{"formula": "HfGa2TeSe3", "sg": "P3m1", "xc": "r²SCAN+rVV10", "total magnetic moment per atom [μ_B/atom]": 0.0}
{"formula": "Nb3PbC2S2", "sg": "R-3m", "xc": "r²SCAN", "bulk modulus B_0 [GPa]": 133}
{"formula": "zincblende GaSb(100) surface", "xc": "r²SCAN+rVV10", "surface energy per unit area [J/m2]": 0.9}
{"formula": "GaZn2RbS4", "sg": "C2/c", "xc": "r²SCAN", "bulk modulus B_0 [GPa]": 44}
{"formula": "LiGaO2", "sg": "Pnma", "xc": "HSE06", "calculated direct gap E_g^dir [eV]": 4.97, "experiment": "LiGaO2 (orthorhombic, Pna21): band gap 5.6 eV"}
{"formula": "Ra2PO2N2H", "sg": "P212121", "case": "(001) surface", "xc": "r²SCAN+rVV10", "remark": "about 1.1 eV more on a face of like energy", "E_vac − E_CBM (semilocal DFT) [eV]": -0.89, "VBM depth below vacuum (semi-local functional) [eV]": 2.83}
{"formula": "PtNi9", "sg": "P4/nmm", "case": "element: Pt", "xc": "r²SCAN", "surface energy of the most stable facet and termination [J/m2]": 1.11, "work function ϕ of the energetically favoured termination of the easiest-to-form crystal face [eV]": 5.26, "proportion of platinum on the lowest-energy crystal face as viewed from above [%]": 100}
{"formula": "Ga4ZnPt4Si3", "sg": "P-43m", "xc": "r²SCAN", "formation energy [eV atom⁻¹]": -0.5}
{"formula": "CsTi4Ru10Al4As2", "sg": "I4/mmm", "xc": "r²SCAN", "bulk modulus B_0 [GPa]": 98}
{"formula": "Nb5Ge2B", "sg": "I4/mcm", "xc": "r²SCAN", "total magnetic moment per atom [μ_B/atom]": 0.0}
{"formula": "SnCu2Te3(031) surface", "sg": "Imm2", "xc": "r²SCAN+rVV10", "surface energy per unit area [J/m2]": 0.4}
{"formula": "CoLi2O3", "sg": "C2/m", "xc": "r²SCANh", "formation energy [eV atom⁻¹]": -1.7}